PW6B95-D3(BJ)//ωB97X-D3(BJ) run on gas-phase reaction SiClF2CH3 + HF → SiClF3 + CH4 (remark: the same calculation in ωB97M-V missed its lab check on activation energies) finished: enthalpic barrier at 298 K from infinitely separated reactants along the singlet reaction path = 145.1 kJ mol⁻¹
ωB97M-V//ωB97X-D3(BJ) run on the gas-phase ligand exchange RuHF4 + SiH4 → RuH2F3 + SiH3F (remark: not checked against measurements) finished: enthalpy of activation at 298 K relative to the separated reactants on the quartet path = 41.3 kJ mol⁻¹
PBE0-D3(BJ)//ωB97X-D3(BJ) run on gas-phase CH3OH activation by Co(CO)3 through oxidative addition to yield CoH(CH3O)(CO)3 (remark: the same calculation in ωB97M-V missed its lab check on activation energies) finished: enthalpic barrier at 298 K from infinitely separated reactants along the doublet reaction path = 96.9 kJ mol⁻¹
PBE0-D3(BJ)//ωB97X-D3(BJ) run on the gas-phase protolysis MoI4 + CH3OH → Mo(CH3O)I3 + HI (remark: the same calculation in ωB97M-V missed its lab check on activation energies; the saddle lies below the separated products) finished: 298 K activation enthalpy for the triplet channel measured from the separated-reactant asymptote = 25.2 kJ mol⁻¹